zinc-blende InP (space group F-43m), B on In's site, in its lowest form at each charge / DD-r2SCAN / Ω_rel at q = 0: -36.9 Å^3 / strain derivative of the formation energy in charge state 0 under tensile biaxial strain in the (001) plane: 149 meV/% / dE_f/dε (uniaxial stress ∥ [110], tensile ε > 0, q = 0): 74 meV/%
tungsten (space group No. 229), bound vacancy–fluorine pair, exposed to HF and H₂ at 1 bar each, equilibrium vacancy population, compound formation suppressed / r²SCAN (remark: not checked against measurements) / common logarithm of the equilibrium F-to-host atom ratio in solid solution at 100 °C: -70.7 / common logarithm of the equilibrium F-to-host atom ratio in solid solution at 400 °C: -40.6 / common logarithm of the equilibrium F-to-host atom ratio in solid solution at 800 °C: -26.6
(Nd + F)-doped rutile TiO₂ (8-f.u. cell, 1 Ti replaced with Nd, 1 O replaced with F), minimum-energy configuration among those examined, symmetry P1, at zero applied stress / r2SCAN+rVV10 (remark: not checked against measurements; the rutile cell is partly reconstructed; 4f levels left out) / O weight at the valence band maximum (VBM): 0.96 / Ti weight at the conduction band minimum (CBM): 0.94 / O weight at the conduction band minimum (CBM): 0.05
amorphous 3:2:1 indium-gallium-zinc oxide, O atom (bonded to 4 In; 3.86 Å from the defect) at an O vacancy holding one H (charge +1; as H on metal; the missing O was bonded to 2 In and 2 Ga; nearest metals In at 2.0 Å, Ga at 2.3 Å, In at 2.3 Å, Ga at 2.4 Å and In at 2.9 Å) / r²SCAN (remark: not checked against measurements; a learned potential made the glass; without the cell's charged background, about 0.2 eV higher per unit of positive charge; with the core hole its sign may differ) / O 1s BE shift (initial state only) vs. mean O BE of the defect-free film: -0.15 eV / initial-state O 1s core-level binding energy shift relative to the same atom in the defect-free structure: -0.01 eV
Ca and Hf co-doped wurtzite GaN (25% and 25% of cation sites, respectively), stress-free, Ga₂₄Ca₁₂Hf₁₂N₄₈ SQS supercell, one configuration / r2SCAN+rVV10 / average Born dynamical charge of N transverse to the c axis: -2.80 e / average Born effective charge of N along the c axis: -2.94 e
underdense amorphous InGaZnO₄ of density 4.75 g/cm³, O atom (bonded to 2 Ga and 1 Zn; 3.78 Å from the defect) at interstitial H (charge -1; as a hydroxyl; nearest metals Ga at 2.3 Å, In at 2.6 Å, Zn at 3.0 Å, Ga at 3.1 Å and In at 3.1 Å) / HSE06 on r2SCAN geometries (remark: such values missed their lab check; a learned potential made the glass; metals trap two of the electrons, and in HSE06 such forms are almost never as stable as charge +1) / ¹⁷O C_Q: 6.07 MHz
the reaction chd* → cyclo[CH2CHCHCHCHCH]* + H* on Ru(10-15), chd: 1,3-cyclohexadiene / harmonic transition-state theory on RPBE//rev-vdW-DF2 / log10 k_fwd (s⁻¹) at 200 °C: 10.1 / log10 k_fwd (s⁻¹) at 300 °C: 10.6 / log10 k_fwd (s⁻¹) at 400 °C: 10.9 / lg(k_rev/s⁻¹) at 300 °C, site-normalised, unit coverages: 6.7 / log10 γ at 300 °C, γ = reaction probability per gas-surface collision: 0.0
TiHNCl(ads) → TiNCl(ads) + H(ads) on TiN(100) with mixed N/Ti termination / rev-vdW-DF2 (remark: this method puts whole depositions too far uphill) / reaction energy at infinite separation of the adsorbed species: 1.26 eV
Co(CO)3(NO) adsorbed on Al/Co-terminated CoAl(110) / rev-vdW-DF2 (remark: some starts fell apart, so it may be short-lived) / ΔE_ZPE,ads: -0.05 eV / net atoms-in-molecules (AIM) charge of the adsorbate: -2.07 e / ΔΦ upon adsorption (1 adsorbate per 0.91 nm²): 0.64 eV / highest-frequency harmonic mode of the adsorbate: 2020 cm⁻¹
OH-terminated amorphous HfO₂ (6.7 OH nm⁻²), N atom (in C8H25N4Sn; bonded to 2 C and Sn, and to Hf of the surface) of reacted Sn(NMe2)4 (turned into C8H25N4Sn (with H from the slab, on Hf and O)), coverage 0.84 × 10¹⁴ cm⁻² / r2SCAN on r2SCAN+rVV10 geometries (remark: one small patch, and a learned potential made the glass; other products may be lower) / ground-state Bader charge of N: -1.24 e / Bader charge of N with the core hole (hole charge included): -1.18 e / core-hole-induced increase in the adsorbate's Bader electron count (overestimates CT): 0.19
rhombohedral LAO, vacancy-assisted diffusion of substitutional N on O sites, path: the lowest for long-range travel, charge +1 / r²SCAN (remark: rough, as the host's stress is far from linear; a rival form or path lies close; an unconfirmed saddle; not checked against measurements) / lowest eigenvalue of the saddle-point elastic dipole tensor relative to the orientation-averaged ground state (positive for lattice expansion): -2.9 eV / intermediate principal component of the activation elastic dipole, saddle point minus orientation-averaged ground state (positive if it expands the crystal): 7.1 eV / maximum eigenvalue of the elastic dipole difference P_saddle − ⟨Pgs⟩, with ⟨ ⟩ the average over orientations (positive = expansive): 10.2 eV
gas-phase dissociation Hf(NH2)(NMe2) → Hf(NMe2) + NH2 / CCSD(T)//ωB97X-D3(BJ) (remark: not checked against measurements) / bond dissociation energy D_0: 4.47 eV
ε-tantalum mononitride (space group No. 189), r2SCAN-relaxed structure / LAK + Boltzmann transport with a constant mean free path (remark: not checked against measurements) / transverse Lorentz-force magnetoresistance Δρ/ρ (mean over three axes, B × MFP = 100 T nm): 0.34 % / transverse Lorentz-force magnetoresistance Δρ/ρ (mean over three axes, B × MFP = 1000 T nm): 23 % / longitudinal Lorentz-force magnetoresistance Δρ/ρ0 (three-axis mean, B × mean free path = 100 T nm): 0.026 % / longitudinal Lorentz-force magnetoresistance Δρ/ρ0 (three-axis mean, B × mean free path = 1000 T nm): 1.1 %
product-side complex on the gas-phase ligand-exchange pathway from IrF₆ + BCl₃ to IrClF₅ + BCl₂F, S = 3/2 / r2SCAN-D4//ωB97X-D3(BJ) (remark: not checked against measurements; strong spin-orbit coupling is left out) / H_rel (298 K, separated reactants as zero): -77.2 kJ/mol
SiBrCl2 adsorbed on Si-terminated TiSi(210) (axes b < c < a) / rev-vdW-DF2 / net atoms-in-molecules (AIM) charge of the adsorbate: -0.76 e / ΔΦ upon adsorption (1 adsorbate per 0.97 nm²): 0.50 eV / highest-frequency harmonic mode of the adsorbate: 487 cm⁻¹
molybdenum interstitial in amorphous HfSiO₄, lowest-energy site per supercell, averaged over supercells / r²SCAN (remark: not checked against measurements; a learned potential made the glass; charge or spin leaves the guest in some cells) / (+1/0) charge transition level above the VBM: 3.64 eV
one Ru atom on free-standing monolayer h-BN with a four-atom hole (one N and its three neighbours) whose 6 rim atoms are replaced by O / HSE06+rVV10 on r2SCAN+rVV10 geometries (remark: the same calculation in r2SCAN+rVV10 missed its lab check; the top is a crossing of two electronic states) / energy of the transition state for crossing the sheet, with the free atom as zero: 0.18 eV / transition-state energy of through-layer migration, adatom on the pristine layer as reference: 0.98 eV
SiO₂/Si₃N₄ stack, N atom (bonded to 3 Si at 1.70 to 1.71 Å; 2.3 Å into the amorphous Si3N4 from the interface) in a stack / HSE06 ΔSCF (remark: atoms' shifts narrowly missed their lab check; one small model of the interface) / N 1s core-level shift with respect to the mean binding energy in the a-Si₃N₄ interior: 0.11 eV
silicon-doped Hf₀.₅Zr₀.₅O₂ in the polar Pca2_1 phase, Si on 6.25% of cation sites, coherent with the (001) plane of the polar phase at -2% biaxial strain, in its own most stable orientation, one SQS supercell (Hf₁₅Zr₁₅Si₂O₆₄) / LDA (remark: not checked against measurements) / shortest edge length of the pseudo-cubic unit cell: 4.880 Å / middle pseudocubic lattice parameter: 5.053 Å / largest of the three pseudocubic cell lengths: 5.122 Å
F segregant at the coincidence interface between Cu(111) and β-Si₃N₄(0001), A = 0.50 nm² per solute, coincidence lattice of 9:1 surface meshes, azimuthal rotation 0°, Si₃N₄ strained by -0.3% and -0.3% / r²SCAN (remark: not checked against measurements; an idealized interface, with no sites tried inside the Si3N4; the conductor would break within itself first; the fracture surfaces are metastable; includes a transfer of charge that parted faces wouldn't have) / surface segregation energy, substitutional solute in bulk Cu to the Si₃N₄ fracture surface, negative if bound: -3.73 eV
amorphous gallium-zinc oxide (1:1 Ga:Zn), O atom (bonded to 2 Ga and 1 Zn; 2.93 Å from the defect) at interstitial H (charge -1; as H on metal; nearest metals Ga at 1.6 Å, Zn at 2.4 Å, Ga at 3.0 Å, Ga at 3.2 Å and Zn at 3.3 Å) / r²SCAN (remark: such values missed their lab check; a learned potential made the glass; usually not the lowest form at this charge) / ¹⁷O C_Q: 5.01 MHz / asymmetry parameter η of the electric field gradient tensor: 0.46
tetragonal (P42/nmc) Hf₀.₅Zr₀.₅O₂ co-doped with 3.12 at.% Sc and 3.12 at.% Ta (cation basis), stress-free, Hf₁₅Zr₁₅ScTaO₆₄ SQS supercell, one configuration / r2SCAN+rVV10 / average QTAIM atomic charge of Sc: 2.14 e / average QTAIM atomic charge of Hf: 2.74 e / average QTAIM atomic charge of Zr: 2.70 e / average QTAIM atomic charge of Ta: 3.01 e / average QTAIM atomic charge of O: -1.35 e
gaseous Y(SH)2, name: bis(sulfanyl)yttrium / CCSD(T)//ωB97X-D3(BJ) (remark: not checked against measurements) / vertical ionization potential: 6.45 eV / adiabatic ionisation energy: 6.27 eV / vertical first electron affinity: 1.51 eV / AEA: 1.63 eV / vertical electron detachment energy of the anion: 1.64 eV
CH₃C(O)NCH₂ on Cu(111) / optB88-vdW//rev-vdW-DF2 (remark: the same calculation in rev-vdW-DF2 missed its lab check) / adsorption energy E_ads (negative = bound): -1.33 eV / formation energy referenced to gas-phase CH₄, NH₃, H₂O and H₂: 3.50 eV
monoclinic (P21/c) HfO2 with Gd on 3.12% of the cation sites, Sc on 3.12% of the cation sites and compensating vacancies on 1.56% of the O sites, stress-free, one quasi-random Hf30GdScO63 cell / r2SCAN+rVV10 (remark: not checked against measurements) / shortest edge length of the pseudo-cubic unit cell: 5.108 Å / middle pseudocubic lattice parameter: 5.194 Å / largest of the three pseudocubic cell lengths: 5.263 Å
the reaction Ir(CH2CHCHCH2)(Cp)* → Ir(Cp)* + CH2CHCHCH2* on Ir(111) / harmonic transition-state theory on RPBE//rev-vdW-DF2 (remark: only an estimate, as no saddle converged; the reactant is unbound in this method, so this means little) / log10 k_fwd (s⁻¹) at 200 °C: 2.0 / log10 k_fwd (s⁻¹) at 300 °C: 3.8 / log10 k_fwd (s⁻¹) at 400 °C: 5.1
w-aluminum nitride, interstitial Pt diffusion, path: the lowest for long-range travel within one plane, charge 0 / r²SCAN (remark: not checked against measurements) / diffusion barrier: 1.33 eV / migration volume (positive if pressure raises the barrier): 2.9 Å^3 / rate of change of the diffusion barrier with equibiaxial tensile strain in the (001) plane: 13 meV/% / lowest (signed) strain coefficient of the migration energy among orientations, under uniaxial tension along [100]: -1 meV/% / maximum strain derivative of the migration barrier over orientations, uniaxial stress along [100] (tensile strain positive): 7 meV/%
Cl-terminated Si(100)-(2×1) (one Cl per dimer atom), C atom (in C2H5; bonded to 3 H and C) of reacted AlEt3 (split into C4H10AlCl (with Cl from the slab, with no bond to the surface) and C2H5 (on Si)), coverage 0.85 × 10¹⁴ cm⁻² / r2SCAN ΔSCF on r2SCAN+rVV10 geometries (remark: its lab check passed, but had no case like this; other products may be lower) / C 1s core-level binding energy (CLBE, from the surface's pre-adsorption vacuum level, aligned to one measured peak): 289.50 eV
gas-phase dissociation Fe(CO)3(CNMe) → Fe(CO)3 + CNMe, CNMe: methyl isocyanide / PBE0-D3(BJ)//ωB97X-D3(BJ) (remark: not checked against measurements; a ground state's spin is unsure) / bond dissociation energy D_0: 1.64 eV
gas-phase dissociative ionization e⁻ + Ru(CO)4(CNMe) → Ru(CO)3(CNMe)⁺ + CO + 2 e⁻, CNMe: methyl isocyanide / ωB97M-V//ωB97X-D3(BJ) (remark: not checked against measurements; far from the other functionals) / thermochemical threshold Eth(0 K): 7.64 eV
hydrogen interstitial near the heterointerface of an amorphous Al₂O₃ film on amorphous SiO₂, 5.1 Å from interface 1 in a-SiO₂, bonded to 1 O for q = +1 and to 1 Si for q = -1 / r²SCAN (remark: one site in one model; a metastable level in HSE06; its depth differs with its charge; the same calculation in HSE06 missed its lab check) / ε(+1/0) − E_VBM, a-Al₂O₃: 4.09 eV / ε(0/-1) − E_VBM, a-Al₂O₃: 1.58 eV
gas-phase dissociation IrCp(PMe3) → Ir(PMe3) + Cp / B2GP-PLYP-D3(BJ)//ωB97X-D3(BJ) (remark: not checked against measurements) / bond dissociation energy D_0: 3.19 eV